Simulation summary

step in which adsorbed CCH₂CHCC and adsorbed O react to give adsorbed CCHCHCC and adsorbed OH on Ir(100) by rev-vdW-DF2 (remark: this method missed its lab check) => barrier height from the separately adsorbed reactants 1.28 eV